{"compound": "K2CuP", "space_group": "Cmcm", "system": "(110) surface", "method": "DFT-r2SCAN", "surface energy [J/m2]": 0.41}
{"compound": "PbNbO3", "space_group": "Imma", "system": "(211) surface", "method": "DFT-r2SCAN", "surface energy [J/m2]": 0.61}
{"compound": "CuAlS2", "space_group": "R-3m", "system": "(01-12) surface", "method": "DFT-r2SCAN", "surface energy [J/m2]": 0.37}
{"compound": "Mg4ZrPd15", "space_group": "P4/mmm", "system": "(113) surface", "method": "DFT-r2SCAN", "surface energy [J/m2]": 1.56}